DFT results

Crystal & Symmetry & Functional & Result \\
\hline
Sc2InN & P63/mmc & r2SCAN meta-GGA & main component V$_{zz}$ of the EFG tensor at Sc 1.18 ×10²¹ V/m²; (V$_{xx}$ − V$_{yy}$)/V$_{zz}$ at the Sc site 0.00; magnitude of C$_Q$(Sc) 6.30 MHz; max. NQR freq. (Sc) 1.35 MHz; main component V$_{zz}$ of the EFG tensor at In -28.6 ×10²¹ V/m²; (V$_{xx}$ − V$_{yy}$)/V$_{zz}$ at the In site 0.00 \\
PdRhTi & P6$_3$/mmc & r2SCAN meta-GGA & main component V$_{zz}$ of the EFG tensor at Ti 2.89 ×10²¹ V/m²; (V$_{xx}$ − V$_{yy}$)/V$_{zz}$ at the Ti site 0.00; magnitude of C$_Q$(Ti) 17.3 MHz; max. NQR freq. (Ti) 3.70 MHz; main component V$_{zz}$ of the EFG tensor at Rh 7.39 ×10²¹ V/m²; (V$_{xx}$ − V$_{yy}$)/V$_{zz}$ at the Rh site 0.00 \\
MgO$_7$P$_2$Sr & P2$_1$/c & r2SCAN meta-GGA & main component V$_{zz}$ of the EFG tensor at Sr 4.33 ×10²¹ V/m²; (V$_{xx}$ − V$_{yy}$)/V$_{zz}$ at the Sr site 0.75; magnitude of C$_Q$(Sr) 31.9 MHz; max. NQR freq. (Sr) 5.07 MHz; main component V$_{zz}$ of the EFG tensor at Mg 2.13 ×10²¹ V/m²; (V$_{xx}$ − V$_{yy}$)/V$_{zz}$ at the Mg site 0.37 \\
GeO$_4$Si & I$\bar{4}$ & r2SCAN meta-GGA & main component V$_{zz}$ of the EFG tensor at Ge 0.24 ×10²¹ V/m²; (V$_{xx}$ − V$_{yy}$)/V$_{zz}$ at the Ge site 0.00; magnitude of C$_Q$(Ge) 1.15 MHz; max. NQR freq. (Ge) 0.192 MHz; main component V$_{zz}$ of the EFG tensor at Si 0.155 ×10²¹ V/m²; (V$_{xx}$ − V$_{yy}$)/V$_{zz}$ at the Si site 0.00 \\